HSE06 hybrid DFT predicts that Bi2TiO5 [Cmc21] has a magnetic moment of 0.0 μB/atom.

Boltzmann equation in r2SCAN+rVV10, with Al's mass set to 69.7 gives defect chalcopyrite zinc aluminum telluride (temperature: 300, mass of: Al, mass: 69.7) an off-diagonal share of the phonon thermal conductivity at 300 K from r2SCAN Boltzmann transport with one atomic species assigned a different mass of 0.66 %, a four-phonon contribution to the total scattering rate of heat-carrying phonons at 300 K with one element's mass modified (BTE, r2SCAN) of 8.3 %, a mean free path above which phonons carry half of the heat at 300 K (Boltzmann transport equation, r²SCAN, altered mass for one element) of 100.4 nm, a κ_L along a at 300 K (BTE, r2SCAN, one element's mass modified) of 5.74 W/(m·K), a r2SCAN lattice thermal conductivity κ_lat in the b direction at 300 K from the Boltzmann transport equation with one element's mass altered of 5.74 W/(m·K) and a c-axis lattice thermal conductivity at 300 K from the Boltzmann transport equation in r2SCAN with the atomic mass of one element altered of 6.62 W/(m·K).